molybdenum vanadium sulfide MoVS4 in #187, neutral vanadium-on-molybdenum antisite defect, supercell size: 24 atoms, reference: pure elements | rev-vdW-DF2 | defect formation energy 0.13 eV
SnGe3Si12 in P1 | DFT-PBE | theoretical widest gap near the Fermi level 0.244 eV | theoretical gap between filled and empty levels 0.244 eV